Simulation summary

crystal; symmetry; system; functional; remark; result
ferroelectric orthorhombic HfO2; -; C on the O site, O site surrounded by 4 Hf atoms averaging 2.18 Å away, m_tot(q = +2) = 0 μB, m_tot(q = +1) = 1 μB, q = +1 not in its ground-state configuration; DD-r2SCAN; "it has rearranged away from the named sites; such values missed their lab check"; "structural relaxation energy of the q = +2 state from the atomic positions of the q = +1 state 1.23 eV; Huang–Rhys factor for lattice relaxation after the charge-state change +1 → +2, evaluated in charge state +2 42; ħω_eff, charge state q = +2, along the +2/+1 configuration coordinate 25 meV; structural relaxation energy of the q = +1 state from the atomic positions of the q = +2 state 1.17 eV; Huang–Rhys factor for lattice relaxation after the charge-state change +2 → +1, evaluated in charge state +1 38; ħω_eff, charge state q = +1, along the +2/+1 configuration coordinate 26 meV"
NH2/NH-terminated a-Si3N4 (4.3 NH2 nm⁻², 4.3 NH nm⁻²); -; etch step (*N)3Si(OH) + H2O(g) → (*N)2Si(OH)2 + *NH (H2O breaking the Si-N back bond), at the silicon atom that originally has one 1.65 Å Si-O bond and 1.73, 1.78 and 1.79 Å Si-N bonds, losing the 1.79 Å bond, 1.16 nm² per cell; r2SCAN+rVV10; "one patch of a glass that a learned potential made; one site of one small amorphous model; the surface is metastable, as it has a lower form"; "ZPE correction to the activation energy from the adsorbed state -0.10 eV; zero-point correction to the barrier measured from the separated reactants 0.04 eV; ZPE correction to E_ads (before reaction) 0.14 eV"
α-GaN; -; Os on the Ga site, ground-state configuration in each charge state; HSEsol; not checked against measurements; "minimum principal component of the elastic dipole tensor, charge state +1, Fermi level at the valence band maximum (positive for expansion) 0.8 eV; intermediate principal value of the elastic dipole tensor (positive = expansive) for charge state +1, Fermi level at the VBM 6.6 eV; elastic dipole tensor, max. principal value (q = +1, E_F at VBM, > 0 for expansion) 6.6 eV"
an O vacancy with 2 La in place of 2 Hf beside it near the interface of monoclinic HfO2(001) on amorphous SiO2; -; 0.2 Å into the monoclinic HfO2 from interface 1; HSE; "one site in one model; the defect moves or rebonds away from this site"; total spin magnetic moment (q = 0) 0.00 Bohr magnetons
a free-standing (111) film of 5 cation layers cut from non-polar orthorhombic (Pbcn) Hf0.5Zr0.5O2; -; indexed on a 4.9 × 5.7 × 5.2 Å cell, Hf and Zr in alternate planes, with 2 × (O replaced by 2 F) on each face per 48 Å² cell; one-shot HSE06 on r2SCAN+rVV10 orbitals and geometries; "this method missed its lab check; the k-mesh can miss a band edge"; "IE from the bulk valence band edge (higher-E_vac face) 9.91 eV; bulk-based ionization potential (IP) of the surface with lower E_vac 9.84 eV"
(2×2)-O_fcc/Ir(111) at θ_O = 0.25; -; "Cl atom (in Cl4Nb; bonded to Nb) of reacted NbCl5 (split into Cl4Nb (on Ir and O) and Cl (on Ir)), at a coverage of 0.98/nm²"; RPBE ΔSCF on r2SCAN+rVV10 geometries; "not checked against measurements; other products may be lower"; ΔE_B(Cl 2p3/2) + Φ(adsorbate-free surface), relative to the average over 5 Cl bonded to Nb in gaseous NbCl5 -2.62 eV
zincblende InP; F-43m, #216; Tc on the In site, net magnetization 2 μB (q = +2), 1 μB (q = +1); HISS; such barriers missed their lab check, and real ones can be far lower; "classical barrier for hole capture at charge state +1 (configuration-coordinate diagram) 0.01 eV; hole capture barrier from Marcus theory (initial charge state +1) 0.01 eV"
pristine α-Al2O3(0001); -; "F atom (bonded to Ta; one of 2 alike) of intact adsorbed TaF5, at a coverage of 0.73/nm²"; r2SCAN+rVV10; -; "length of the F–Ta bond 1.88 angstrom; perpendicular height above the outermost heavy atom of the adsorbate-free substrate 2.0 angstrom"
WN; Pm-3m, #221; Fe on the W site, chemical potentials bounded by the elemental phases or spontaneous vacancy formation, competing compounds not considered; PBEsol on r2SCAN geometries; not checked against measurements; "solution energy of Fe under W-rich conditions, relative to bulk Fe 1.76 eV; solution energy of Fe under N-rich conditions, relative to bulk Fe 0.67 eV"
elementary step CH3C(CH3)N* → CH3C(CH2)N* + H* on the Al/Cu-terminated θ-CuAl2(101) surface; -; -; harmonic transition-state theory on optB88-vdW//rev-vdW-DF2; the same calculation in rev-vdW-DF2 missed its lab check on barriers; "log10 k_fwd (s⁻¹) at 200 °C 3.9; log10 k_fwd (s⁻¹) at 300 °C 5.3; log10 k_fwd (s⁻¹) at 400 °C 6.3; log10 of the reverse rate constant in s⁻¹ at 300 °C, per site at unit coverages 8.5"
sphalerite-type CdTe; -; Sc on the Cd site, charge +1, atom: Cd with 4 Te at 2.82 to 2.90 Å, 4.7 Å from the defect; PBEsol ΔSCF on r2SCAN geometries; such values missed their lab check, which had only other elements; Cd 3d BE shift vs. pristine crystal 0.27 eV
Ta substituting for Al at the Σ11 (113)[1-10] symmetric tilt grain boundary in L12 Al3Sc; -; one solute atom per 1.11 nm²; r²SCAN; not checked against measurements; "solute-induced change in the work of separation per solute atom in the Rice-Wang model, solute staying where cleavage leaves it (negative = embrittling) 2.11 eV; ΔW_sep (solute at its as-cleaved surface site) 0.31 J/m2; free surface segregation energy E_seg (bulk Al3Sc substitutional reference, solute not moved from its as-cleaved site, exothermic negative) 1.75 eV"
amorphous InGaZnO_x (In/Ga/Zn molar ratio 1/3/2); -; Zn atom (bonded to 5 O at 1.94 to 2.35 Å), quenched, defect-free, sample ID 6; LAK on r2SCAN geometries; "such values missed their lab check; a learned potential made the glass"; ⁶⁷Zn quadrupolar coupling constant C_Q -9.2 MHz
the aqueous oxidation of the Si-H bond of SiF3-H by H2O2 with NH3; -; 3 further explicit waters, etchant at 1 mol/L, its parts already together, multistep oxidation; PBE0-D3(BJ)/SMD//B3LYP-D4; this method missed its lab check; "Δ‡G at 25 °C (greatest increase from the reactants or any preceding local minimum, counting those off the path) 74.0 kJ mol⁻¹; log10 of the Eyring rate constant per bond (s⁻¹) at 25 °C and 1 M preassociated etchant -0.2"
monoclinic ZrO2; P21/c; Nb on Zr's site next to interstitial H, charge -1, spin 1/2, about C1 symmetry, nucleus: Nb with 1 H at 1.77 Å and 7 O at 2.08 to 2.34 Å, part of the defect and with the most spin; r2SCAN on HSE06 geometries; -; ∫(ρ↑ − ρ↓) dV over the atom's Voronoi cell 0.753 electrons
4H-SiC; -; B–C complex (B_Si–C_i), ground-state configuration in each charge state; HSE; "its two charges lie on unlike sites or axes; not checked against measurements"; "thermodynamic transition level ε(0/-1) relative to the valence band maximum at a hydrostatic volumetric strain of -1.5% 2.658 eV; thermodynamic transition level ε(0/-1) relative to the valence band maximum at a hydrostatic volumetric strain of +1.5% 2.691 eV; CTL (0/-1) referenced to the valence band edge, -2% in-plane biaxial strain on (001) 2.449 eV; CTL (0/-1) referenced to the valence band edge, +2% in-plane biaxial strain on (001) 2.728 eV; (0/-1) charge transition level above the VBM at -1% strain under uniaxial stress along [100], most favorable defect orientation 2.572 eV; (0/-1) charge transition level above the VBM at +1% strain under uniaxial stress along [100], most favorable defect orientation 2.665 eV"